Simulation summary

With RPBE, we obtain for the (V_W–N_S) defect complex in 2H-WS2 (2H polytype, lattice fixed to experiment, defect charge 0, point group Cs) a nitrogen–sulfur bond distance in the defect center of 1.827 Å.